Calculated properties

NiCoO3 in P-1, triclinic by r2SCAN+U shifted to the HSE06 gap → refractive index at long wavelengths 2.98, electronic permittivity 8.89, refractive index at 589 nm 4.00, birefringence at long wavelengths 0.262, birefringence at 589 nm 1.007, onset of direct absorption at 1 per μm 2.11 eV